Simulation summary

Calculations on BiCrTe2 (R-3m) (at p = 4.5 GPa) with PBEsol yield a relative volume variation of -9.048 %. Calculations on Ni4Pd5 (Immm) ((100)-layered antiferromagnetic order) with r²SCAN yield a magnetic moment of 0.00 μB/atom. With LDA, we obtain for NiLuLiGe (F-43m) a hole eff. mass (directional harmonic avg.) of 0.309 m_0. Calculations on FeMg5S6 (C2/m) with LDA yield a magnetic moment of 0.33 μB/atom.